intermetallic AuCu5, (10-10) film, ~12 Å thick ({11-20} of the parent hexagonal lattice), outermost Cu replaced by Ni by r2SCAN → net spin moment 0.16 μ_B/atom
intermetallic FePd3Ni2 [#10] by PBEsol (remark: doubtful: it relaxed to a cell whose proportions differ from the given one's by over 8%) → net spin moment 0.91 μ_B/atom
TmFe2Si2 [I4/mmm] by PBEsol+SOC → net spin moment 0.45 μ_B/atom
VHfTaO6 [P42nm], (100) surface, 9.5 Å film by HSE06 → net spin moment 0.22 μ_B/atom